Calculated properties

Q: What does HSE06 give for Cu3VTe3Se (R3m)?
A: The calculated band-gap energy is 1.10 eV.